Computed values

Mg5Se3STe (Cm)
functional: DFT-HSE06
excess enthalpy over a mechanical mixture of I4/m Mg5Se4Te and I4/m Mg5S4Te: 3.458 meV atom⁻¹